DFT results

Q: What does DD-PBE0 on HSE06 geometries give for v_O-v_Zr in monoclinic ZrO₂ (charge -1, spin 1/2, on the O site with 3 Zr at a mean 2.09 Å, about C1 symmetry, nucleus: Zr with 7 O at 2.04 to 2.28 Å, 4.55 Å from the atom with the most spin) (remark: this charge is never the stable one; the isotropic part is numerically unsure by about 3 MHz; the isotropic part lacks core polarization)?
A: The a_iso(⁹¹Zr) is -1.48 MHz.

Q: What does PBEsol on HSE06 geometries give for Al_Hf-v_O in ordered Hf₀.₅Zr₀.₅O₂ (Pc, no. 7) (polar orthorhombic phase, Hf and Zr in alternate (001) planes, charge +2, spin 1/2, on the O site with 2 Hf and 2 Zr at a mean 2.19 Å, about C1 symmetry, nucleus: Zr with 6 O at 2.01 to 2.23 Å, 3.22 Å from the atom with the most spin) (remark: the isotropic part is numerically unsure by about 3 MHz; the isotropic part lacks core polarization)?
A: The a_iso(⁹¹Zr) is 2.71 MHz.